| compound | symmetry | system | theory | remark | result |
|---|---|---|---|---|---|
| hexagonal CoRu4Mo | P-6m2 | - | GGA-PBEsol | - | near-Fermi-level density of states (DOS, window half-width ≈ 0.2 eV) 0.989 states/eV per atom; degree of spin polarisation around EF -3.91 %; VRH shear modulus G 158.6 GPa; Young's modulus (Voigt–Reuss–Hill average) 405.9 GPa; C11 513.4 GPa; C12 222.8 GPa |
| Ba2LaCo2TaO8 | P4/mmm | - | vdW-DF2 | - | near-Fermi-level density of states (DOS, window half-width ≈ 0.4 eV) 0.421 states/eV per atom; degree of spin polarisation around EF -60.17 %; maximum local spin moment 1.742 μB |
| tetragonal Cu6BaAs2 | P4/mmm | P atom occupying an As lattice site, 1 of 8 replaced | r²SCAN | - | length of lattice vector a 4.149 angstrom; lattice parameter c 8.782 angstrom; ⟨d⟩ from the doped site to its 5 NNs 2.344 angstrom; ΔV/V (per-atom volumes) -0.678 % |
| CsHgTlCl6 | P312 | - | r²SCAN | doubtful | orientationally averaged effective hole mass (harmonic average) 4.612 m_e |
| tetragonal BiCuSr | P4/nmm | - | r²SCAN | - | near-Fermi-level density of states (DOS, window half-width ≈ 0.4 eV) 0.124 states/eV per atom |
| rhombohedral In4ZnMgO8 | R3m | - | r²SCAN | - | length of lattice vector a 6.344 angstrom; lattice parameter c 15.19 angstrom |
| WMoS2Te2 | P21/m | - | rev-vdW-DF2 | - | near-Fermi-level density of states (DOS, window half-width ≈ 0.4 eV) 0.327 states/eV per atom |
| orthorhombic HfSr2S4 | Pbam | F atom occupying a S lattice site (next to 2 Hf), 1 of 16 replaced | DD-r2SCANH | - | calculated largest energy gap near the Fermi level 2.362 eV; calculated highest occupied to lowest unoccupied eigenvalue gap 0.000 eV; maximum local spin moment 0.128 μB |
| rhombohedral AuBaO2 | R-3m | (11-20) surface, slab thickness = 4.2 Å | BEEF-vdW | - | calculated VBM–CBM gap 0.0 eV |
| orthorhombic Rh2Sc7Se2 | Imm2 | (010) surface, slab thickness = 21.0 Å | r²SCAN | - | E_vac − EF 3.8 eV |
| monoclinic InPt2Ca2 | C2/c | (100) surface, slab thickness = 4.8 Å | HSE | - | calculated VBM–CBM gap 0.0 eV |
| SrCa2N2 | P-3m1 | (11-20) surface, 7.9 Å film | r²SCAN | - | γ_surf 1.1 J/m² |
| Ga2AlPSb2 | Cm | Ge substituting for Sb, 1 in 10 | r2SCAN+D3(BJ) | doubtful | substitutional energy 0.7 eV |
| monoclinic GeGa4Se7 | Pc | Cl atom occupying a Se lattice site (site 2 of 7), 1 of 28 replaced | r²SCAN | - | length of lattice vector a 7.664 angstrom; cell parameter along the b axis 6.784 angstrom; lattice parameter c 13.08 angstrom; ⟨d⟩ from the doped site to its 3 NNs 2.551 angstrom; ΔV/V (per-atom volumes) 1.139 % |
| monoclinic MnTiO4 | P2/c | (001) surface, slab thickness = 9.7 Å | GGA-PBEsol | not the ground state | γ_surf 1.3 J/m² |
| orthorhombic Al3Ag4 | Immm | (100) surface, slab thickness = 7.6 Å | PBEsol+D3(BJ) | - | near-Fermi-level density of states (DOS, window half-width ≈ 0.2 eV) 0.308 states/eV per atom |
| tetragonal AlNi2V | P4/mmm | (110) surface, slab thickness = 7.5 Å | r²SCAN | doubtful: the cells may be in different spin or electronic states, so their differences needn't come from the stated change | E_vac − EF 4.7 eV |
| orthorhombic WHfSi | Pnma | Ni atom occupying a Si lattice site, 1 of 8 replaced | r²SCAN | - | substitutional energy 1.3 eV |
| orthorhombic Hf3P | Cmcm | (010) surface, slab thickness = 5.1 Å | r²SCAN | - | near-Fermi-level density of states (DOS, window half-width ≈ 0.2 eV) 1.097 states/eV per atom |
| hexagonal TaC (tantalum carbide) | P63/mmc | neutral C interstitial, cell size N_atoms = 36 | r²SCAN | - | near-Fermi-level density of states (DOS, window half-width ≈ 0.4 eV) 0.352 states/eV per atom |
| CsLaTe2 | R3m | (11-20) surface, 4.7 Å film | GGA-PBEsol | - | electron affinity 2.5 eV |
| rhombohedral Al2Ga5Sb7 | R3m | neutral Ga vacancy (site 4 of 5), cell size N_atoms = 42 | r2SCAN+rVV10 | - | maximum local spin moment 0.135 μB |
| tetragonal SnYSe2O | P4/nmm | neutral Se-on-Sn antisite defect, cell size N_atoms = 30 | r2SCAN+D3(BJ)+SOC | doubtful | near-Fermi-level density of states (DOS, window half-width ≈ 0.4 eV) 0.176 states/eV per atom |
| orthorhombic Cu2CaO4 | Pmna | S atom occupying an O lattice site (site 1 of 2), x_S = 12.5% | DD-PBE0 | - | calculated largest energy gap near the Fermi level 2.131 eV; calculated highest occupied to lowest unoccupied eigenvalue gap 2.131 eV |